Computed values

Formula	Space group	Case	Functional	Remark	E$_{vac}$ − E$_{F}$ [eV]
CMoV(11-20) surface	P3m1	5.9 Å thick film	HSEsol	-	3.93
AlAuCuMn(110) surface	F-43m	6.5 Å thick film	r2SCAN meta-GGA	-	4.60
Ga$_{2}$Mg$_{4}$Sr(100) surface	Cmmm	11.3 Å thick film	optB88-vdW	-	3.88
B2 CaHg(110) surface	-	13.1 Å thick film	DFT (PBEsol)	-	3.27
As$_{2}$Mo(110) surface	C2/m	12.1 Å thick film	DFT (PBEsol)	-	4.76
IrSiSr(001) surface	P2$_{1}$3	12.9 Å thick film	DFT-LDA	-	2.47
AlC$_{2}$SiTi$_{4}$(11-20) surface	P-6m2	4.5 Å thick film	r2SCAN meta-GGA	-	3.52
B$_{3}$Ir(11-20) surface	P6$_{3}$/mmc	7.3 Å thick film	r2SCAN meta-GGA	-	5.37
Mo$_{2}$Nb$_{2}$V$_{3}$(0001) surface	R-3m	18.7 Å thick film	SOGGA	-	3.86
TaRh2Zn	I4/mmm	(100) surface, 4.1 Å film	BLYP	-	4.35
As$_{2}$CaY$_{2}$(100) surface	P4/mbm	3.9 Å thick film	v2-sregTM	-	3.29
Ga$_{3}$Sr$_{2}$(001) surface	Cmcm	8.6 Å thick film	r²SCAN+D3(BJ)	-	3.06
AlCu$_{2}$Zr$_{5}$(100) surface	I4/mmm	10.7 Å thick film	DFT (PBEsol)	-	3.76
C$_{4}$CrNb$_{2}$Zr(11-20) surface	R3m	4.7 Å thick film	DFT (PBEsol)	-	3.98
Hf$_{2}$Mg$_{3}$(11-20) surface	R-3m	9.5 Å thick film	HSE06 hybrid DFT	-	3.35
CoNi(11-20) surface	P-6m2	6.1 Å thick film	DFT-LDA	-	4.86
IrW(110) surface	P4/mmm	7.8 Å thick film	r2SCAN meta-GGA	-	4.88
Al$_{4}$NiPt$_{2}$(10-10) surface	R-3m	3.6 Å thick film	r²SCAN+rVV10	-	4.21
orthorhombic perovskite CaO$_{3}$Ru(001) surface	-	7.9 Å thick film	HSEsol	doubtful	4.43
C$_{5}$Hf$_{4}$V	-	slab cut parallel to the (001) plane, t$_{film}$ ≈ 11 Å, surface ∥ parent {100}_cubic, outermost C → Si	rev-vdW-DF2	-	4.46
CuGaIrPd(110) surface	F-43m	6.3 Å thick film	optB88-vdW	-	5.25
Al$_{5}$Ni$_{3}$Ru$_{2}$(100) surface	Cmmm	4.1 Å thick film	HSE06 hybrid DFT	-	4.72
N$_{2}$NbTa(100) surface	Imm2	7.2 Å thick film	HSE06 hybrid DFT	-	4.80
SbSc$_{2}$Se(100) surface	Pnma	6.8 Å thick film	DFT (PBEsol)	-	4.12